## reaction BH₃* → BH₂* + H* on Ir(111) precovered with 1.9 hfac per nm², 1.61 nm² cell, hfac: hexafluoroacetylacetonate
optB88-vdW//rev-vdW-DF2 results
remark: the same calculation in rev-vdW-DF2 missed its lab check on clean surfaces' barriers; any barrier to entering the layer is left out; no saddle was found on the path
energy of the proposed path's top relative to the gas-phase reactant: -2.21 eV

## the reaction Al(C2H5)3* → Al(C2H5)2* + C2H5* on Al/Ir-terminated IrAl(110) precovered with 15.6 Ir per nm², 1.02 nm² cell
r2SCAN+rVV10//rev-vdW-DF2 results
remark: the same calculation in rev-vdW-DF2 missed its lab check on clean surfaces' barriers; no saddle, as the path falls straight to the products
energy of the proposed path's top relative to the gas-phase reactant: -3.60 eV

## MoF₅* → MoF₄* + F* step on Si-terminated t-MoSi₂(112) at a N(CH₃)₂ precoverage of 3.2 nm⁻², supercell area of 1.24 nm²
optB88-vdW//rev-vdW-DF2 results
remark: the same calculation in rev-vdW-DF2 missed its lab check on clean surfaces' barriers; no saddle, as the path falls straight to the products; further bonds break past the saddle
energy of the proposed path's top relative to the gas-phase reactant: -2.72 eV

## H loss from adsorbed HCOOH to give COOH* and H* on Ru(101̄5) after preadsorption of 1.8 C5H5 per nm², supercell area of 1.69 nm²
r2SCAN+rVV10//rev-vdW-DF2 results
remark: the same calculation in rev-vdW-DF2 missed its lab check on clean surfaces' barriers; any barrier to entering the layer is left out; no saddle, as the path falls straight to the products
energy of the proposed path's top relative to the gas-phase reactant: -1.42 eV

## Al(C₂H₅)₂I(ads) → Al(C₂H₅)₂(ads) + I(ads) on Al/Cu-terminated θ-CuAl₂(101)
r2SCAN+rVV10//rev-vdW-DF2 results
remark: the same calculation in rev-vdW-DF2 missed its lab check; no saddle was found on the path; the top lies below the separated reactants or products
energy of the proposed path's top relative to the gas-phase reactant: -1.94 eV

## surface reaction O₃_ads → O₂_ads + O_ads on Rh(211) with 7.5 × 10¹⁴ cm⁻² of preadsorbed O, supercell area of 1.07 nm²
optB88-vdW//rev-vdW-DF2 results
remark: the same calculation in rev-vdW-DF2 missed its lab check on clean surfaces' barriers; the layer rearranges into a higher form than its reference, and a lower one may exist; any barrier to entering the layer is left out; no saddle, as the path falls straight to the products
energy of the proposed path's top relative to the gas-phase reactant: -2.04 eV

## elementary step WCl₆* → WCl₅* + Cl* on the Si termination of tetragonal WSi₂(112) at 7.2 nm⁻² H precoverage, supercell area of 1.24 nm²
optB88-vdW//rev-vdW-DF2 results
remark: the same calculation in rev-vdW-DF2 missed its lab check on clean surfaces' barriers; the layer rearranges into a higher form than its reference, and a lower one may exist; any barrier to entering the layer is left out; no saddle, and the path may rise further
energy of the proposed path's top relative to the gas-phase reactant: -1.75 eV

## the reaction SiCl4* → SiCl3* + Cl* on Si-terminated C54-TiSi2(111) precovered with 17.6 Ti per nm², 1.36 nm² cell
rev-vdW-DF2 results
remark: this method missed its lab check on clean surfaces' barriers; no saddle, as the path falls straight to the products; a reactant or product has no intact minimum; further bonds break past the saddle
energy of the proposed path's top relative to the gas-phase reactant: -0.58 eV